crystal & space group & method & result & experiment \\
\hline
Li2MgB4H & R-3m & r2SCAN & ρ 1.84 g/cm^3; energy relative to competing phases 118 meV per atom; cohesive energy of the solid 4.17 eV/atom; electronic density of states at the Fermi level N(EF) 0.19 per eV per atom & - \\
CaYHf2N4 & P2/m & r2SCAN & ρ 8.76 g/cm^3; energy relative to competing phases -10 meV per atom; electronic density of states at the Fermi level N(EF) 0.14 per eV per atom & - \\
LiScIrP & F-43m & r2SCAN & ρ 8.18 g/cm^3; energy relative to competing phases 262 meV per atom; cohesive energy of the solid 4.87 eV/atom & - \\
CaMn3O4 & Pm-3m & r2SCAN+U & ρ 4.80 g/cm^3; energy relative to competing phases 33 meV per atom & - \\
Zn2GaAl3 & P-3m1 & optB86b-vdW & ρ 4.82 g/cm^3; energy relative to competing phases 29 meV per atom; electronic density of states at the Fermi level N(EF) 0.38 per eV per atom & - \\
Sr2FeMoO6 & I4/m & r2SCAN & ρ 5.73 g/cm^3; energy relative to competing phases -8 meV per atom; cohesive energy of the solid 5.69 eV/atom; electronic density of states at the Fermi level N(EF) 0.17 per eV per atom & density 5714 kg/m³, or 5.714 g/cm³ (tetragonal double perovskite) \\
CaMn2Si2 & I4/mmm & r2SCAN & ρ 3.89 g/cm^3; energy relative to competing phases -25 meV per atom; cohesive energy of the solid 4.07 eV/atom; electronic density of states at the Fermi level N(EF) 0.33 per eV per atom & - \\
LiCoCu2 & P-6m2 & r2SCAN & ρ 6.89 g/cm^3; cohesive energy of the solid 3.42 eV/atom; electronic density of states at the Fermi level N(EF) 0.535 per eV per atom & - \\
Nb3Ag & Cmmm & r2SCAN & ρ 9.04 g/cm^3; energy relative to competing phases 66 meV per atom; cohesive energy of the solid 5.48 eV/atom; electronic density of states at the Fermi level N(EF) 0.67 per eV per atom & - \\
Cs3KHf2O6 & Ama2 & r2SCAN & ρ 5.98 g/cm^3; energy relative to competing phases 17 meV per atom; cohesive energy of the solid 5.42 eV/atom & - \\
Ag2PS3 & P21/c & r2SCAN & ρ 4.42 g/cm^3; energy relative to competing phases -9 meV per atom; cohesive energy of the solid 3.27 eV/atom & - \\
KPb2Mg2V3O12 & I41/acd & r2SCAN+U & ρ 5.30 g/cm^3; energy relative to competing phases -1 meV per atom & - \\